Computed values

crystal & space group & system & functional & result \\
\hline
AgFeF$_{4}$ & Cmmm & - & PBE+U & directional harmonic mean hole mass ⟨1/m$_{h}$*⟩⁻¹ 3.522 m_0; maximum atom-resolved spin moment 4.278 μB \\
Cd4HgS5 & P3m1 & -1.6% uniaxial strain along [0001] & PET-OMAD-S (machine-learned potential) & volume per atom 24.7 Å3/atom \\
SnGeHf$_{2}$O$_{8}$ & Cmm2 & 2 GPa & PBE & maximum distance from Ge to its first-shell neighbors 1.947 Å; ΔV/V$_{0}$ -0.982 % \\
SiGeO$_{4}$ & P2$_{1}$/c & biaxially strained by +2.25% in the (001) plane & r²SCAN & electron band mass 0.36 m_0 \\